Computed values

CCSD(T)//PBE0-D3(BJ) run on gas-phase reaction ZrF(OMe)3 → ZrF(OMe)2 + OMe (remark: not checked against measurements) finished: bond dissociation enthalpy (BDE) at 298 K = 481.3 kJ mol⁻¹
ωB97M-V//PBE0-D3(BJ) run on the gas-phase reaction Rh(thd)(CO)2 → Rh(thd)(CO) + CO, thd: 2,2,6,6-tetramethyl-3,5-heptanedionato (remark: not checked against measurements) finished: bond dissociation enthalpy (BDE) at 298 K = 199.5 kJ mol⁻¹, Gibbs free energy of reaction at 298 K and 1 bar = 151 kJ mol⁻¹, Gibbs free energy of reaction at 500 K and 1 bar = 117 kJ mol⁻¹, Gibbs free energy of reaction at 700 K and 1 bar = 83 kJ mol⁻¹
CCSD(T)//PBE0-D3(BJ) run on gas-phase reaction AlCl(NMe2)2 → Al(NMe2)2 + Cl (remark: not checked against measurements) finished: bond dissociation enthalpy (BDE) at 298 K = 504.8 kJ mol⁻¹
PBE0-D3(BJ) run on gas-phase reaction Si(allyl)H3 → SiH3 + allyl (remark: not checked against measurements) finished: bond dissociation enthalpy (BDE) at 298 K = 284.0 kJ mol⁻¹, reaction entropy change at 298 K, 1 bar = 151 J/(mol K)
PBE0-D3(BJ) run on the gas-phase reaction InMe2(SiH3) → InMe2 + SiH3 (remark: not checked against measurements) finished: bond dissociation enthalpy (BDE) at 298 K = 253.5 kJ mol⁻¹, reaction entropy change at 298 K, 1 bar = 139 J/(mol K)
PBE0-D3(BJ) run on the gas-phase reaction SeH(NCO) → SeH + NCO (remark: not checked against measurements) finished: bond dissociation enthalpy (BDE) at 298 K = 247.8 kJ mol⁻¹, reaction entropy change at 298 K, 1 bar = 132 J/(mol K)
CCSD(T)//PBE0-D3(BJ) run on gas-phase reaction AuCl(NCMe) → AuCl + MeCN, NCMe: acetonitrile finished: bond dissociation enthalpy (BDE) at 298 K = 176.9 kJ mol⁻¹
ωB97M-V//PBE0-D3(BJ) run on gas-phase reaction CaH2 → CaH + H (remark: not checked against measurements) finished: bond dissociation enthalpy (BDE) at 298 K = 264.6 kJ mol⁻¹, Gibbs free energy of reaction at 298 K and 1 bar = 236 kJ mol⁻¹, Gibbs free energy of reaction at 500 K and 1 bar = 217 kJ mol⁻¹, Gibbs free energy of reaction at 700 K and 1 bar = 197 kJ mol⁻¹